Calculated properties

clean W(110), reaction Hf(NMe2)4 → C8H23HfN4* + H* (by C-H scission; Hf(NMe2)4 = tetrakis(dimethylamido)hafnium) at a full inhibitor layer of (dimethylamino)dimethyl(3,3,3-trifluoropropyl)silane (bound by SiMe2(C2H4CF3)(NMe2) → SiC6H13NF3* + CH3*; 1.3 per nm²), 1.48 nm² slab cell, gas phase at 10 Pa by transition-state theory on optB88-vdW//r²SCAN+rVV10 (remark: not checked against measurements; an unconfirmed saddle; assumes that the H is carried off; the inhibitors move aside, over an unknown barrier; with estimated vibrations) -> common logarithm of the net per-site reaction rate in s⁻¹ at 150 °C, competition from other reactions ignored 2.5, common logarithm of the net per-site reaction rate in s⁻¹ at 250 °C, competition from other reactions ignored 1.0, common logarithm of the net per-site reaction rate in s⁻¹ at 350 °C, competition from other reactions ignored -0.2
non-crystalline HfO2 with an areal fluorine density of 6.7 atoms nm⁻², reaction Ru(tmm)(CO)3 → Ru(tmm)(CO)2* + CO (Ru(tmm)(CO)3 = tricarbonyl(trimethylenemethane)ruthenium) at a full inhibitor layer of aniline (bound by aniline → aniline*; 3.3 per nm²), less one molecule per cell,, 1.19 nm² slab cell, gas phase at 10 Pa by transition-state theory on optB88-vdW//r²SCAN+rVV10 (remark: not checked against measurements; one patch of a glass that a learned potential made; the slab has a lower form; with estimated vibrations) -> common logarithm of the net per-site reaction rate in s⁻¹ at 150 °C, competition from other reactions ignored -13.4, common logarithm of the net per-site reaction rate in s⁻¹ at 250 °C, competition from other reactions ignored -11.0, common logarithm of the net per-site reaction rate in s⁻¹ at 350 °C, competition from other reactions ignored -9.4
bare Mo(110), reaction C3H4F3S* → C3H4F3* + S* at a full inhibitor layer of CF3C2H4SH (bound by CF3C2H4SH → C3H4SF3* + ½ H2; 5.9 per nm²), 1.54 nm² cell by transition-state theory on optB88-vdW//r²SCAN+rVV10 (remark: r2SCAN+rVV10 missed its lab check on layers' densities and losses; the loss may only thin the layer; the product can fall back, so it assumes a further step that takes 1 s; the products may lie far above their lowest places; the top and products are at different molecules of the layer; with estimated vibrations) -> common logarithm of the net per-site reaction rate in s⁻¹ at 150 °C, competition from other reactions ignored 3.0, common logarithm of the net per-site reaction rate in s⁻¹ at 250 °C, competition from other reactions ignored 2.4, common logarithm of the net per-site reaction rate in s⁻¹ at 350 °C, competition from other reactions ignored 2.0, common logarithm of the net per-site reaction rate in s⁻¹ at 450 °C, competition from other reactions ignored 1.7
clean Ru(0001), reaction CH3O3S* + H2O → MeSO3H + OH* at a full inhibitor layer of methanesulfonic acid (bound by MeSO3H → CH3SO3* + ½ H2; 5.7 per nm²), 1.57 nm² slab cell, gas phase at 10 Pa by transition-state theory on r²SCAN+rVV10 (remark: this method missed its lab check on layers' densities and losses; the loss may only thin the layer; the reference surface relaxed to a lower form; the top comes before the co-reactant splits) -> common logarithm of the net per-site reaction rate in s⁻¹ at 150 °C, competition from other reactions ignored -22.2, common logarithm of the net per-site reaction rate in s⁻¹ at 250 °C, competition from other reactions ignored -17.9, common logarithm of the net per-site reaction rate in s⁻¹ at 350 °C, competition from other reactions ignored -14.9, common logarithm of the net per-site reaction rate in s⁻¹ at 450 °C, competition from other reactions ignored -12.8
clean Cu(111), reaction Hf(OiPr)4 → Hf(OiPr)3* + OiPr* (Hf(OiPr)4 = tetraisopropoxohafnium) at a full inhibitor layer of acetic acid (bound by AcOH → C2H3O2* + ½ H2; 6.7 per nm²), less one molecule per cell,, 1.48 nm² slab cell, gas phase at 10 Pa by transition-state theory on rev-vdW-DF2//r²SCAN+rVV10 (remark: not checked against measurements; the inhibitors move aside, over an unknown barrier; with estimated vibrations) -> log10 of the rate constant from the adsorbed state in s⁻¹ at 250 °C -0.9
methyl-functionalized amorphous SiO2 (model of SiOCH) with 2.8 Si-CH3/nm² and 1.4 OH/nm², bis(1-dimethylamino-2-propoxo)copper adsorbed, supercell area of 1.45 nm² by transition-state theory on HSE06-D3(BJ)//r²SCAN+rVV10 (remark: not checked against measurements; one patch of a glass that a learned potential made; the slab may have a lower form) -> molecular desorption activation energy from the local Arrhenius slope at 250 °C 1.45 eV, log10 of the rate constant for non-dissociative desorption in s⁻¹ at 150 °C 1.9, log10 of the rate constant for non-dissociative desorption in s⁻¹ at 250 °C 5.2, log10 of the rate constant for non-dissociative desorption in s⁻¹ at 350 °C 7.4, log10 of the rate constant for non-dissociative desorption in s⁻¹ at 450 °C 9.0
pristine TiN(100), reaction [C3H3N2]* + Ru(tmm)(CO)3 → [C3H3N2]Ru(tmm)(CO)2* + CO (Ru(tmm)(CO)3 = tricarbonyl(trimethylenemethane)ruthenium) at a full inhibitor layer of imidazole (bound by imidazole → C3H3N2* + ½ H2; 3.9 per nm²), supercell area of 1.78 nm² by rev-vdW-DF2//r²SCAN+rVV10 (remark: not checked against measurements; other bonds change too) -> final-state energy with products adsorbed, relative to reactants at infinite separation 0.21 eV, ΔEr for non-interacting reactants going to non-interacting products 0.25 eV
disordered RuO2 layer on Ru(0001), with 3.8 OH per nm² (a model of ruthenium's native oxide), 3-hexyne adsorbed, supercell area of 1.57 nm² by optB88-vdW//r²SCAN+rVV10 (remark: not checked against measurements; its electronic state is in doubt; one patch of a glass that a learned potential made) -> energy change on adsorption of the intact molecule (negative if bound) -1.23 eV
bare amorphous Al2O3, reaction RuCp2 → Ru(C5H5)* + C5H5* (RuCp2 = bis(cyclopentadienyl)ruthenium), 1.11 nm² cell, gas at 10 Pa by transition-state theory on rev-vdW-DF2//r²SCAN+rVV10 (remark: this method missed its lab check on sticking probabilities; a lower path may exist; includes a rearrangement of the surface; one patch of a glass that a learned potential made) -> Arrhenius Ea of the reaction from the adsorbed state at 250 °C 2.59 eV, log10 of the rate constant from the adsorbed state in s⁻¹ at 250 °C -11.0, log10 of the forward rate per site in s⁻¹ at 250 °C, ignoring the reverse reaction -14.0
amorphous Si3N4 with surface densities of 4.3 NH2 and 4.3 NH per nm², reaction [C8H17O3P]H* + Hf(NMe2)4 → [C8H17O3P]Hf(NMe2)3* + HNMe2 (Hf(NMe2)4 = tetrakis(dimethylamido)hafnium) at a full inhibitor layer of octylphosphonic acid (bound by OctPO3H2 + NH2* → PC8H18O3* + NH3; 4.3 per nm²), supercell area of 1.16 nm² by r²SCAN+rVV10 (remark: not checked against measurements; from a constrained structure, not a true saddle; its edge-sharing tetrahedra may be unusually reactive; one patch of a glass that a learned potential made; the slab has a lower form) -> transition-state energy relative to the separated reactants 3.39 eV, energy barrier with respect to the adsorbed state 4.01 eV